formula; symmetry; system; method; configuration-coordinate difference ΔQ between the q = +2 and q = +1 equilibrium geometries [amu^½ Å]; max. atomic displacement, +2/+1 [Å]
monoclinic HfO2; P21/c; interstitial C, net spin 0 μB at charge +2 and 1 μB at charge +1; r²SCAN; 2.63; 0.17